We ran r2SCAN+rVV10 on InAgKBr$_{6}$ (P312) and found that its site-projected magnetic moment of Ag is 0.29 μ_B and its site-projected magnetic moment of Br is 0.09 μ_B.
When Sn$_{2}$NpTlI$_{8}$ (P2/m) is calculated with r2SCAN+U, the site-projected magnetic moment of Np is 3.87 μ_B.
We ran DFT (r2SCAN) on PuCrNa$_{2}$Se$_{4}$ (P2/m) and found that its site-projected magnetic moment of Cr is 3.18 μ_B and its site-projected magnetic moment of Pu is 4.74 μ_B.
We ran r2SCAN+U on BaPuTiO6 (P-31c) and found that its site-projected magnetic moment of Pu is 2.13 μ_B and its site-projected magnetic moment of O is -0.09 μ_B.
We ran DFT (r2SCAN) on Ni$_{2}$FeW (I$\bar{4}$m2) and found that its site-projected magnetic moment of W is -0.48 μ_B and its site-projected magnetic moment of Fe is 1.98 μ_B.
We ran DFT (r2SCAN) on Ba8Ni2Cu (C2/m) and found that its site-projected magnetic moment of Ni is 0.03 μ_B.
When HgCu$_{2}$Cs$_{3}$Cl$_{9}$ (P$\bar{3}$m1) is calculated with r2SCAN+U+rVV10, the site-projected magnetic moment of Cu is 0.25 μ_B.
When CuIrNi$_{6}$ (P4/mmm) is calculated with DFT (r2SCAN), the site-projected magnetic moment of Ir is 0.83 μ_B.
When GaPtMn (P$\bar{6}$m2) is calculated with DFT (r2SCAN), the site-projected magnetic moment of Mn is 4.09 μ_B, the site-projected magnetic moment of Pt is 0.18 μ_B and the site-projected magnetic moment of Ga is -0.06 μ_B.
When NbMoBr6Cl4 (P1) is calculated with r2SCAN+U+rVV10, the site-projected magnetic moment of Mo is 0.78 μ_B.
When LaRh2Ga9 (P6/mmm) is calculated with DFT (r2SCAN), the site-projected magnetic moment of La is 0.05 μ_B.
When CrSrKO$_{4}$ (Pnma) is calculated with r2SCAN+U, the site-projected magnetic moment of Cr is 0.76 μ_B.
We ran r2SCAN+U+rVV10 on Rb2MnBr5 (I4mm) and found that its site-projected magnetic moment of Mn is 3.99 μ_B.
We ran DFT (r2SCAN) on ZnBiAg$_{2}$F$_{8}$ (P2/m) and found that its site-projected magnetic moment of Ag is 0.33 μ_B.
We ran r2SCAN+rVV10 on ReAg$_{3}$Br$_{2}$Cl$_{6}$ (C2/m) and found that its site-projected magnetic moment of Re is 1.47 μ_B and its site-projected magnetic moment of Br is -0.06 μ_B.
We ran r2SCAN+U on FeAg$_{4}$F$_{8}$ (C2/m) and found that its site-projected magnetic moment of Fe is 4.06 μ_B.